At the r2SCAN level, TiTaMo2 (Fm-3m) shows a formation energy of -0.1 eV per atom.